At the HSEsol level, TaMoPtNi (Pmmm) shows a density of states within about 0.2 eV of the Fermi level of 0.497 states/eV per atom and a mean Fermi velocity of 5.030 10⁵ m/s.

According to HSE06+D3(BJ), SbO2At (Cmcm) (remark: doubtful) has a density of states within about 0.2 eV of the Fermi level of 0.153 states/eV per atom.

According to HSE06, La3AuGa2 (P4/mmm) (biaxial ε∥ = -0.75%, (001) plane) has a density of states within about 0.2 eV of the Fermi level of 0.712 states/eV per atom, an energy relative to the unstrained cell of 0.725 meV/atom and a mean in-plane stress, positive in tension of -0.162 GPa.

According to HSE12s, SrPtAs (P63/mmc) has a density of states within about 0.2 eV of the Fermi level of 0.561 states/eV per atom.

At the MS-B86bl level, CoPd5 (P-62m) (+2.25% biaxial strain in the (10-10) plane, other dimensions held) (remark: doubtful: the cells may be in different spin or electronic states, so their differences needn't come from the stated change) shows a density of states within about 0.2 eV of the Fermi level of 1.147 states/eV per atom, a spin polarisation near the Fermi level of -63.05 % and a largest spin moment on one atom of 2.372 μB.

According to HSE06, Sc2TiAlN (P4/mmm) has a density of states within about 0.2 eV of the Fermi level of 0.533 states/eV per atom.

According to PBEsol, 2H-Ag (applied [11-20]–[0001] shear of +0.75%) has a density of states within about 0.2 eV of the Fermi level of 0.281 states/eV per atom, a mean Fermi velocity of 13.31 10⁵ m/s, an energy relative to the unstrained cell of 0.019 meV/atom and a shear stress of 0.138 GPa.

According to r2SCAN, ZrNi2 (Fd-3m) has a density of states within about 0.2 eV of the Fermi level of 0.942 states/eV per atom.

According to HISS, LaYPt2 (Amm2) ((001) plane strained biaxially by +1.6%, remaining dimensions unchanged) has a density of states within about 0.2 eV of the Fermi level of 0.532 states/eV per atom, a mean Fermi velocity of 5.574 10⁵ m/s, an energy relative to the unstrained cell of 7.592 meV/atom and a mean in-plane stress, positive in tension of 3.066 GPa.

According to WC, Sc2SbBi (P63/mmc) (biaxial ε∥ = +1.5%, (0001) plane) has a density of states within about 0.2 eV of the Fermi level of 0.236 states/eV per atom.

At the r2SCAN level, SbAlNP (P2221) (lattice parameters set to GaAlNP values) shows a density of states within about 0.2 eV of the Fermi level of 0.144 states/eV per atom.

At the r2SCAN level, LaZnAs (P63/mmc) shows a density of states within about 0.2 eV of the Fermi level of 0.310 states/eV per atom.